Computed values

SnTiSr2N4 (No. 82) by r2SCAN => formation energy -0.97 eV per atom
Mo3AgO10 (No. 13) by HSE06 => theoretical band gap 2.09 eV
VNiO3 (No. 2) by r2SCAN+U (on a learned potential's structures, which DFT didn't relax again where its forces were small, with any size correction from that potential's own relaxations) => migration barrier for O by vacancies in all three directions 1.25 eV
LuNi (Cmcm), (111) surface, no spin by r2SCAN => work function 3.61 eV
MnRh3Ga4 (I4/mmm) by r2SCAN => volume 13.7 Å³ per atom
Ga7Co8Sc17 (No. 225) by r2SCAN => density 5.04 g/cm³, energy above competing phases 83 meV/atom, cohesive energy 4.36 eV/atom, states at Fermi level 0.39 per eV per atom
Ir3Ru2B3 (No. 156) by r2SCAN => volume 11.3 Å³ per atom
Al2Bi2Sr3O3 (No. 155) by r2SCANh => theoretical least direct gap 2.27 eV, theoretical band gap with spin-orbit coupling 1.79 eV, density 5.32 g/cm³, energy above competing phases 26 meV/atom
ordered RuSe0.25S1.75 (No. 148) by HSE06 => theoretical least direct gap 1.90 eV, theoretical band gap with spin-orbit coupling 1.57 eV
LiZn2GaO4 (Pmn21) by HSE06 => theoretical band gap 3.73 eV
Nb4GdSe8 (No. 194) by r2SCAN => bulk modulus 63 GPa
Ti4Mo2CoAl (R-3m) by r2SCAN => density 6.48 g/cm³, cohesive energy 5.08 eV/atom, states at Fermi level 0.692 per eV per atom
Hf2CsSb2N (No. 123) by r2SCAN => surface energy of the lowest termination of the easiest face 0.20 J/m², work function of the lowest termination of the easiest face 1.67 eV
ErCo3Si2 (Imma), (011) surface, no spin by r2SCAN => surface energy 2.60 J/m²
Hg10PbGe4Te20(001) surface (No. 82) by r2SCAN (remark: may be polar) => surface energy 0.21 J/m²
double perovskite IrMgLa2O6 by HSE06 => theoretical least direct gap 1.58 eV
Bi3RhLa6Se2 (No. 12) by r2SCAN => shear modulus 27 GPa, Young's modulus 70 GPa
AgCsTeSe2 (No. 12) by r2SCAN+rVV10 => net magnetic moment 0.00 μB per atom
PtBa2 (No. 166) by r2SCAN+rVV10 => formation energy -0.67 eV per atom
Mg2CuBS4 (No. 31) by r2SCAN => formation energy -0.99 eV per atom
BiAu2YPr4 (No. 140), v_Bi⁰, Bi-rich by r2SCAN+rVV10 => formation energy 3.82 eV
boron nitride (No. 160) by r2SCAN (remark: no self-trapped carrier was found) => hole self-trapping energy 0.00 eV
Zn7BiO3F13 (No. 4) by G0W0 from r2SCAN => theoretical band gap by G0W0 2.46 eV
PtZn2O4 (No. 8) by r2SCAN => density 8.26 g/cm³, energy above competing phases 13 meV/atom, cohesive energy 4.05 eV/atom